Computed values

Sn$_2$SiGe$_3$(010) slab in Cm, 4.3 Å film, hydrogen-capped by DFT-PBEsol -> E$_{vac}$ − E$_{VBM}$ 4.95 eV
Cu$_4$OSe(110) slab in P$\bar{4}$3m, 6.6 Å film by DFT-HSE06 -> E$_{vac}$ − E$_{VBM}$ 5.81 eV
MnP$_2$GeSe$_6$, neutral Se vacancy in a sheet, 30-atom cell by DFT-HSE06 -> E$_{vac}$ − E$_{VBM}$ 5.64 eV
Cu$_2$GaAlO$_4$(10$\bar{1}$0) slab in P$\bar{3}$m1, 12.6 Å film by DFT-r2SCAN -> E$_{vac}$ − E$_{VBM}$ 4.97 eV
cadmoselite (CdSe), (10$\bar{1}$0) slab, 3.7 Å film by DFT (LDA) -> E$_{vac}$ − E$_{VBM}$ 5.72 eV [observed: CdSe (wurtzite, P63mc): ionisation energy = 6.62 eV (photothreshold)]
SnGe$_2$SeTe$_2$(11$\bar{2}$0) slab in P3m1, 6.3 Å film by DFT-r2SCAN -> E$_{vac}$ − E$_{VBM}$ 5.07 eV
Cu$_2$InScO$_4$(11$\bar{2}$0) slab in P$\bar{3}$m1, 4.9 Å film by r²SCAN+D3(BJ) -> E$_{vac}$ − E$_{VBM}$ 4.28 eV
Cs$_2$SiF$_6$(110) slab in Fm$\bar{3}$m, 6.3 Å film by HSE06@PBE -> E$_{vac}$ − E$_{VBM}$ 9.47 eV